Calculated properties

Calculations on an O atom (bonded to 2 In and 1 Zn; 3.83 Å from the defect) at interstitial H (charge -1; as H on metal; nearest metals Zn at 1.7 Å, In at 2.0 Å, In at 2.6 Å, Zn at 3.0 Å and Ga at 3.1 Å) in amorphous multicomponent oxide with In, Ga and Zn cations in a mole ratio of 5:1:6 with r2SCAN meta-GGA (remark: such values missed their lab check; a learned potential made the glass; usually not the lowest form at this charge) yield a ¹⁷O quadrupolar coupling constant C_Q of 5.69 MHz and a η_Q of 0.13.